First-principles data

Within HSE06, V_O with added H near the a-ZrO2/a-Al2O3 interface (d_int = 0.1 Å (in a-Al2O3, from interface #1)) (remark: one site in one model; the defect moves or rebonds away from this site; a lower structure may be missing; the passivant doesn't stay bonded at the defect; includes a wider rearrangement of the stack; not checked against measurements) is found to have an E_reaction (passivation, H2 reservoir) at EF = E_midgap of amorphous ZrO2, negative for exothermic of -0.31 eV.
Within r2SCAN+rVV10//rev-vdW-DF2, SiH2Cl2* ⟶ SiH2Cl* + Cl* on a 10.1 nm⁻² F-precovered, Si-terminated RhSi(011) surface (MnP type, b < a < c) (cell cross-section 1.58 nm^2) (remark: the same calculation in rev-vdW-DF2 missed its lab check on clean surfaces' barriers; the layer has a lower arrangement that the search missed; the surface itself rearranges; counts from the reactant's rearranged layer; the top may be too high, as its layer is in a higher form than the reactant's; may include a further rebuilding of the surface; any barrier to entering the layer is left out; only an estimate, as no saddle converged) is found to have an apparent activation energy relative to the gas-phase reactant of -0.24 eV.